•Si≡O_3 centre near the Si(001)/SiO2 interface (model 2), 2.6 Å into the amorphous SiO2 from interface 1, total charge 0, reaction: Si-H + H2O → Si-OH + H2 / r2SCAN + harmonic transition-state theory (remark: one path at one site in one model; only H's modes are counted; no tunnelling; not checked against measurements) / forward kinetic isotope effect, kH/kD, at 125 °C 4.0 / forward kinetic isotope effect, kH/kD, at 400 °C 2.5